Computed values

| Formula | Symmetry | Method | Real permittivity ε′ at 633 nm | Imaginary relative permittivity (2nk) at 633 nm |
|---|---|---|---|---|
| TiMn2B4 | Immm | r2SCAN | 3.0 | 24 |